DFT results

Task: estimate the PBEsol result for CoCu (space group R$\bar{3}$m, No. 166) (on the lattice of RhCo).
Answer: mean distance to the nearest neighbour 2.568 Å and mean distance from the Cu site to its 12 nearest neighbours 2.586 Å

Task: estimate the PBEsol result for orthorhombic Ru$_{2}$Si$_{3}$ (+1.8% shear strain between [001] and [100]).
Answer: mean distance to the nearest neighbour 2.345 Å, shortest distance from Si to its first shell of neighbours 2.312 Å and longest distance from Si to its first shell of neighbours 2.825 Å

Q: What does rev-vdW-DF2 give for PtS$_{2}$Se$_{2}$Sn (space group P3m1, No. 156) (+2.25% shear strain between [11-20] and [0001])?
A: The mean distance to the nearest neighbour is 2.552 Å, the shortest distance from Sn to its first shell of neighbours is 2.609 Å and the longest distance from Sn to its first shell of neighbours is 2.705 Å.

Q: What does PBEsol give for HfZr3O8 (space group Pmm2) (+2.4% uniaxial strain along [001], other dimensions held)?
A: The mean distance to the nearest neighbour is 2.063 Å, the shortest distance from O to its first shell of neighbours is 2.054 Å and the longest distance from O to its first shell of neighbours is 2.656 Å.

Task: estimate the LDA result for Cd$_{2}$STe$_{2}$Zn (space group Imm2, No. 44) (+2% biaxial strain in the (001) plane, other dimensions held).
Answer: mean distance to the nearest neighbour 2.596 Å, shortest distance from Cd to its first shell of neighbours 2.565 Å and longest distance from Cd to its first shell of neighbours 2.768 Å

Q: What does PBEsol give for Si$_{2}$Sn (space group C2/m, No. 12) (+2% uniaxial strain along [001], other dimensions held)?
A: The mean distance to the nearest neighbour is 2.457 Å, the shortest distance from Sn to its first shell of neighbours is 2.588 Å and the longest distance from Sn to its first shell of neighbours is 2.775 Å.

Q: What does r2SCAN give for 8H-CSi (-4.5% uniaxial strain along [0001], other dimensions held)?
A: The mean distance to the nearest neighbour is 1.831 Å, the shortest distance from C to its first shell of neighbours is 1.830 Å and the longest distance from C to its first shell of neighbours is 1.869 Å.

Task: estimate the LDA result for a sheet of NbSSe.
Answer: mean distance to the nearest neighbour 2.481 Å, height between the outermost atoms 3.199 Å, lattice constant a 3.335 Å and mean distance from the Nb site to its 6 nearest neighbours 2.505 Å